Computed values

With r²SCAN on HSE06 geometries, we obtain for the complex formed by lanthanum incorporated on the hafnium sublattice and niobium incorporated on the hafnium sublattice in monoclinic hafnium(IV) oxide (#14) (charge +1, spin 1/2, about C1 symmetry, nucleus: Hf with 7 O at 2.02 to 2.50 Å, 2.5 Å from the atom with the most spin) a Voronoi spin population of the atom of -0.012 electrons.

Calculations on tungsten incorporated on the silicon sublattice in 3C-carborundum (3C polytype, charge 0, spin 1, about Td symmetry, nucleus: Si with 4 C at 1.88 to 1.89 Å, 5.35 Å from the atom with the most spin, mean of 12 alike) with DD-PBE0 on HSE06 geometries yield a Voronoi spin population of the atom of 0.001 electrons.